{"compound": "InAl3AsSb3 (010)", "space_group": "No. 8", "system": "8.7 Å slab", "method": "DFT (PBEsol)", "ionization energy [eV]": 4.96}
{"compound": "Y2CF2 (11-20)", "space_group": "No. 164", "system": "9.1 Å slab", "method": "DFT (PBEsol)", "ionization energy [eV]": 3.02}
{"compound": "LaPTe", "system": "film, in (010) orientation,, about 8 Å thick, orientation given in the ordered crystal's axes, with sulfur in place of the outermost tellurium", "method": "DFT (PBEsol)", "ionization energy [eV]": 3.98}
{"compound": "Cd2Zn3S4Se", "space_group": "Imm2", "system": "(100) surface, 7.9 Å film", "method": "DFT (r2SCAN)", "ionization energy [eV]": 6.12}
{"compound": "CaBi2F8", "system": "film, in (100) orientation,, approximately 8 Å thick, indexed in the unit cell of the ordered structure", "method": "hybrid DFT (HSE06)", "ionization energy [eV]": 9.26}
{"compound": "CaYCuTe3 (010)", "space_group": "No. 11", "system": "4.2 Å slab", "method": "hybrid DFT (HSE06)", "ionization energy [eV]": 5.50}
{"compound": "YFBr2", "space_group": "P63/mmc", "system": "sheet, 2 layers", "method": "N12", "ionization energy [eV]": 7.29}
{"compound": "Nb3SBr7", "space_group": "No. 156", "system": "2D sheet, 1-layer-thick film", "method": "TASK", "remark": "doubtful", "ionization energy [eV]": 6.15}
{"compound": "Y2O3", "system": "film, in (001) orientation,, thickness of about 13 Å, with substitution of the outermost Y by Lu", "method": "DFT (PBEsol)", "ionization energy [eV]": 4.73}
{"compound": "K3F2Br (100)", "space_group": "No. 71", "system": "4.3 Å slab", "method": "HSEsol", "ionization energy [eV]": 6.17}
{"compound": "NaCrSe2", "space_group": "R3m", "system": "(11-20) surface, 9.3 Å film", "method": "r²SCAN+rVV10", "ionization energy [eV]": 4.52}
{"compound": "Ba2CaS3 (010)", "space_group": "No. 71", "system": "12.3 Å slab", "method": "hybrid DFT (HSE06)", "ionization energy [eV]": 4.88}
{"compound": "B4P2AsSb (11-20)", "space_group": "No. 160", "system": "6.7 Å slab", "method": "DFT (PBEsol)", "ionization energy [eV]": 5.19}
{"compound": "In2GaP2Sb (010)", "space_group": "No. 44", "system": "12.5 Å slab", "method": "mBEEF", "ionization energy [eV]": 4.97}
{"compound": "Mg2Cd3STe4 (100)", "space_group": "No. 44", "system": "4.5 Å slab", "method": "DFT (r2SCAN)", "ionization energy [eV]": 6.03}
{"compound": "In2Al3As5 (010)", "space_group": "No. 8", "system": "4.1 Å slab", "method": "DFT (r2SCAN)", "ionization energy [eV]": 5.68}
{"compound": "ZrNiSi", "space_group": "P63mc", "system": "(11-20) surface, 4.0 Å film", "method": "hybrid DFT (HSE06)", "ionization energy [eV]": 4.22}
{"compound": "Cd5S3SeTe", "space_group": "Imm2", "system": "(010) surface, 6.4 Å film", "method": "DFT (PBEsol)", "ionization energy [eV]": 5.25}
{"compound": "Cd4ZnS5", "system": "film, in (010) orientation,, roughly 10 Å in thickness, a {110} face of the cubic parent, outermost sulfur substituted with tellurium", "method": "DFT (PBEsol)", "ionization energy [eV]": 4.77}
{"compound": "Sc2CF2", "space_group": "No. 166", "system": "2D sheet, 2 monolayers", "method": "vdW-DF2", "ionization energy [eV]": 5.31}
{"compound": "Tl4InI5", "system": "film, in (010) orientation,, thickness of about 10 Å, with substitution of the outermost In by Au", "method": "DFT (PBEsol)", "ionization energy [eV]": 5.10}
{"compound": "MgB2S4 (100)", "space_group": "No. 87", "system": "13.5 Å slab", "method": "r²SCAN+D3(BJ)-ATM", "ionization energy [eV]": 6.38}
{"compound": "In3AlN2As2 (010)", "space_group": "No. 8", "system": "3.6 Å slab", "method": "DFT (r2SCAN)", "ionization energy [eV]": 5.50}
{"compound": "BaPdO3 (10-10)", "space_group": "No. 186", "system": "19.6 Å slab", "method": "DFT (r2SCAN)", "ionization energy [eV]": 4.00}
{"compound": "SrBiSe2F", "space_group": "No. 129", "system": "2D sheet, 1-layer-thick film", "method": "vdW-DF-C09", "ionization energy [eV]": 5.40}
{"compound": "MgCd2STe2 (11-20)", "space_group": "No. 156", "system": "6.6 Å slab", "method": "r²SCAN+D4", "ionization energy [eV]": 5.83}
{"compound": "K5H3F2", "space_group": "C2/m", "system": "(010) surface, 7.7 Å film", "method": "DFT (PBEsol)", "ionization energy [eV]": 3.43}
{"compound": "In2PSb (100)", "space_group": "No. 5", "system": "10.9 Å slab", "method": "HSEsol", "remark": "doubtful: the k-mesh, or the interpolation on it, may be too coarse", "ionization energy [eV]": 5.16}
{"compound": "Pt2S3Se", "system": "sheet", "method": "DFT (PBEsol)", "ionization energy [eV]": 6.08}
{"compound": "RbBaBr3", "space_group": "Pmmn", "system": "(100) surface, 9.8 Å film", "method": "vdW-DF3-opt2", "ionization energy [eV]": 6.17}
{"compound": "CsVCl6 (110)", "space_group": "No. 216", "system": "14.2 Å slab", "method": "DFT (LDA)", "ionization energy [eV]": 7.14}
{"compound": "orthorhombic perovskite BiInO3 (100)", "space_group": "No. 33", "system": "8.9 Å slab", "method": "HSEsol", "ionization energy [eV]": 6.81}